Computed values

Compound; Case; Theory; Remark; Bader atomic charge of the As atom taking part in the reaction, at the transition state [e]
a-Al2O3 with a surface OH coverage of 7.2 per nm²; reaction O-H* + AsH3 → O-AsH2* + H2, A = 1.11 nm² per cell; r2SCAN+rVV10; "one patch of a glass that a learned potential made; the slab has a lower form"; 1.10